DFT results

formula & system & method & remark & result \\
\hline
cubic GaAs & selenium atom occupying an arsenic lattice site & r2SCAN & - & net atomic charge of Se from Bader analysis, defect charge state +1 -0.80 e \\
selenium ad-atom on a single freestanding sheet of 2H-phase MoTe$_{2}$ & - & HSE06 & such sites, shapes and spins missed their lab check & Bader charge of the Se atom in charge state -1 -0.56 e \\